Computed values

Mg2Zn2S3Se (P3m1), +2.4% biaxial strain in the (10-10) plane, other dimensions held by BLYP+D3 -> calculated smallest direct gap 1.847 eV
indium aluminum nitride (InAlN2) (Pna21) by HSE06@PBE -> calculated band gap 2.58 eV; vs measured: Al0.5In0.5N (alloy, wurtzite, P63mc): optical gap 2.56 eV (film, sputtered on sapphire, degenerate n-type 10^20-10^21 cm-3, Burstein-Moss shifted)